Calculated properties

Compound & Symmetry & System & Theory & Remark & Result \\
\hline
HfSSe & C2/m & atomically thin sheet, 2-layer & mTASK & - & E_vac − E_VBM 6.24 eV \\
HfPd2Ag & P4/mmm & substitutional Zr on the Hf site, site fraction 1/8 & DFT-HSE06 & - & substitution energy 0.11 eV \\
Fe2Pt3 & Fdd2 & neutral Pt-site vacancy (site 2 of 2), Pt-rich case, periodic cell with 30 atoms & DFT-r2SCAN & - & E_form 1.56 eV \\
ZnBi2O4 & C2/m & (010) surface, 6.8 Å slab & BEEF-vdW & - & EA 3.32 eV \\
LaNiGa & P6_3/mmc & (11-20) surface, 8.5 Å slab & DFT (LDA) & - & work function Φ 3.80 eV \\
Ca4FeMn2C5 & C2/m & - & DFT-r2SCAN & doubtful & arithmetic mean of the Voigt and Reuss shear moduli 31.07 GPa; VRH-averaged elastic modulus E 80.71 GPa; polycrystalline Poisson's ratio ν (Hill average) 0.299; longitudinal sound velocity v_l (polycrystalline) 5.849 km s⁻¹; polycrystalline shear wave velocity 3.133 km s⁻¹; elastic-constant Debye temperature T_D 406.1 K \\
Sc2SiTe & R-3m & (10-10) surface, 3.4 Å slab & DFT-HSE06 & - & DOS within ~0.2 eV of E_F 0.249 states/eV per atom \\
CeAgPb & P6_3mc & - & PBEsol+SOC & - & DOS within ~0.2 eV of E_F 2.566 states/eV per atom; largest atomic spin magnetic moment 0.840 Bohr magnetons; magnitude of the largest atomic orbital magnetic moment 0.708 Bohr magnetons \\
WSTe & Imm2 & sheet, 1 layer & TASK & - & E_vac − E_VBM 4.90 eV \\
PdZrWSe6 & Cm & sheet, 1 layer & r2SCAN+SOC & doubtful: it includes the strain energy of another functional's geometry & formation enthalpy -0.68 eV per atom \\
AlB2 & P6/mmm & Cu substituting for Al, 1 in 8 & SCAN & doubtful: it includes the strain energy of another functional's geometry & substitution energy 0.53 eV \\
Ca3SeC3 & P-6m2 & - & DFT-PBEsol & - & CBM effective mass 1.17 m₀ \\
calcium metagermanate & R-3 & neutral Ca-site vacancy, 40 atoms per supercell, pure elements as reference & DFT (LDA) & doubtful: it includes the strain energy of another functional's geometry & E_form 9.56 eV \\
AuAg3In & R3m & (11-20) surface, 10.4 Å film & r2SCAN+SOC & - & DOS within ~0.2 eV of E_F 0.355 states/eV per atom \\
Mn3TeO8 & P2 & neutral O-site vacancy (site 4 of 4), 24 atoms per supercell, pure elements as reference & DFT-r2SCAN & doubtful: the cell's symmetry or starting geometry may have kept it from a lower structure & E_form 3.00 eV \\
La6GeTe5 & C2/m & (010) surface, 20.2 Å slab & vdW-DF & - & work function Φ 2.69 eV \\